Within DFT-PBEsol, the (101) face of Mg5Pt3 [I4/mcm] (thickness t = 4.7 Å) (remark: doubtful) is found to have a mean density of states in a window of roughly ±0.2 eV centred on EF of 0.406 states/eV per atom.